## Cu₂SbAsS₈ (C2), in the Cu₂SbPS₈ lattice
rVV10 results
lowest optical phonon at the zone centre (negative if imaginary): 47.24 cm⁻¹

## InAl₃P₃Bi (P3m1), at p = 3 GPa
r2SCAN results
lowest optical phonon at the zone centre (negative if imaginary): 37.46 cm⁻¹

## Ti2Pd2InGa (P-6m2)
PET-OMAD-S (machine-learned potential) results
lowest optical phonon at the zone centre (negative if imaginary): 61.03 cm⁻¹

## LaPO₃ (R3m)
PBEsol results
lowest optical phonon at the zone centre (negative if imaginary): 181.8 cm⁻¹
mean electronic relative permittivity: 4.240
long-wavelength refractive index (mean over directions): 2.059
birefringence (extraordinary less ordinary index): -0.022

## intermetallic MgWPd₆ (P4/mmm)
PBEsol results
lowest optical phonon at the zone centre (negative if imaginary): 109.3 cm⁻¹

## MgZn₄Se₃Te₂ (R3m), +2% biaxial strain parallel to (0001), zero out-of-plane strain
r2SCAN results
lowest optical phonon at the zone centre (negative if imaginary): 30.17 cm⁻¹

## intermetallic Sr₂AgGa (P4/mmm)
PBEsol results
lowest optical phonon at the zone centre (negative if imaginary): 71.74 cm⁻¹

## strontium indium selenide (SrIn₂Se₄) (I422)
PBEsol results
lowest optical phonon at the zone centre (negative if imaginary): 42.86 cm⁻¹
mean electronic relative permittivity: 7.369
long-wavelength refractive index (mean over directions): 2.715
birefringence (extraordinary less ordinary index): 0.439

## AuInTe2 (P1), -1.6% biaxial strain in the (001) plane
r2SCAN results
lowest optical phonon at the zone centre (negative if imaginary): 24.35 cm⁻¹
mean electronic relative permittivity: 10.24
long-wavelength refractive index (mean over directions): 3.200
experiment: AuInTe2 (amorphous): refractive index = 3.8 (film, at 650 nm)

## iridium nitride (Ir₄N) (Pm-3m)
r2SCAN results
lowest optical phonon at the zone centre (negative if imaginary): -425.4 cm⁻¹

## KSnBrI2 (P21/m)
rVV10 results
lowest optical phonon at the zone centre (negative if imaginary): 23.38 cm⁻¹

## copper zinc oxide (Cu₂ZnO₄) (I4₁/amd)
PBEsol results
lowest optical phonon at the zone centre (negative if imaginary): 85.91 cm⁻¹
mean lattice thermal conductivity at 300 K: 19.47 W/(m K)
lattice thermal conductivity across the c axis at 300 K: 26.59 W/(m K)
lattice thermal conductivity along the c axis at 300 K: 5.240 W/(m K)
mean lattice thermal conductivity at 300 K with a single isotope of each element: 20.13 W/(m K)

## ZrSi₂Ge₃ (P3m1)
PET-OMAD-S (machine-learned potential) results
lowest optical phonon at the zone centre (negative if imaginary): -35.70 cm⁻¹

## intermetallic NbRuNiAl (F-43m)
HSE06 results
lowest optical phonon at the zone centre (negative if imaginary): 130.6 cm⁻¹

## intermetallic Ni₂CuIn (I4/mmm)
r2SCAN results
lowest optical phonon at the zone centre (negative if imaginary): 146.8 cm⁻¹
resistivity from phonons at 300 K (in the basal plane): 6.276 μΩ cm
resistivity from phonons at 300 K (along c): 2.937 μΩ cm
electron-phonon coupling constant λ: 0.134
electrons' mean free path at 300 K: 23.16 nm

## niobium cobalt silicide (NbCoSi) (F-43m)
r2SCAN results
lowest optical phonon at the zone centre (negative if imaginary): 289.9 cm⁻¹
mean lattice thermal conductivity at 300 K: 37.94 W/(m K)
mean lattice thermal conductivity at 300 K with a single isotope of each element: 38.15 W/(m K)

## lead bromide (PbBr₃) (C2/m), +1.12% shear, axes [100] and [010]
r2SCAN+rVV10 results
lowest optical phonon at the zone centre (negative if imaginary): 27.60 cm⁻¹

## Al4N3P (P-43m), at 8 GPa
PBEsol results
lowest optical phonon at the zone centre (negative if imaginary): 234.3 cm⁻¹
mean lattice thermal conductivity at 300 K: 77.09 W/(m K)
mean lattice thermal conductivity at 300 K with a single isotope of each element: 77.11 W/(m K)

## Co7Ag (Fm-3m)
EAM (force field) results
lowest optical phonon at the zone centre (negative if imaginary): 95.60 cm⁻¹

## lanthanum zinc silicide (LaZnSi) (I4₁md)
HSE06 results
lowest optical phonon at the zone centre (negative if imaginary): 96.28 cm⁻¹

## Ba2Mg (I4/mmm), on the lattice of Ba2Al
LDA results
remark: doubtful: it relaxed to a cell whose proportions differ from the given one's by over 8%
lowest optical phonon at the zone centre (negative if imaginary): 77.14 cm⁻¹

## rock-salt SrO, biaxially strained by +1.6% in the (001) plane
r2SCAN results
lowest optical phonon at the zone centre (negative if imaginary): 179.7 cm⁻¹
mean electronic relative permittivity: 3.505
long-wavelength refractive index (mean over directions): 1.872
birefringence (extraordinary less ordinary index): 0.004
experiment: unstrained SrO (Fm-3m): electronic permittivity = 3.31 (square of refractive index, labelled sodium D line), refractive index = 1.87 (average index)

## Ta4WC2N3 (P3m1)
SevenNet-0 (machine-learned potential) results
lowest optical phonon at the zone centre (negative if imaginary): 44.60 cm⁻¹

## Cd₂Hg₃S₃Se₂ (Imm2), biaxially strained by -1.2% in the (001) plane
r2SCAN results
lowest optical phonon at the zone centre (negative if imaginary): 17.02 cm⁻¹

## Cd₄SeSPo₂ (I-4)
optB88-vdW results
lowest optical phonon at the zone centre (negative if imaginary): 26.82 cm⁻¹

## Ag4Pd2GaAl (P-6m2)
SevenNet-l3i5 (machine-learned potential) results
lowest optical phonon at the zone centre (negative if imaginary): 55.98 cm⁻¹

## Nb4Se3S (P-6m2), at 5 GPa
PBEsol results
lowest optical phonon at the zone centre (negative if imaginary): 91.52 cm⁻¹

## titanium molybdenum selenide (TiMo₂Se₆) (P3m1), biaxially strained by -1% in the (0001) plane
rVV10 results
lowest optical phonon at the zone centre (negative if imaginary): 20.00 cm⁻¹

## calcium iron silicide (CaFe₂Si₂) (I4/mmm), ε_[100] = -1%, uniaxial
r2SCAN results
lowest optical phonon at the zone centre (negative if imaginary): 166.9 cm⁻¹

## actinium gallium fluoride (AcGaF₆) (R-3m), at p = 16 GPa
r2SCAN results
lowest optical phonon at the zone centre (negative if imaginary): -127.9 cm⁻¹

## intermetallic ZrTi₂CuIn₂ (I4/mmm)
PET-OMat-S (machine-learned potential) results
lowest optical phonon at the zone centre (negative if imaginary): 61.73 cm⁻¹

## L10 NiFe (P4/mmm), +2.4% shear, axes [001] and [100]
HISS results
remark: doubtful: it relaxed to a cell whose proportions differ from the given one's by over 8%
lowest optical phonon at the zone centre (negative if imaginary): 240.5 cm⁻¹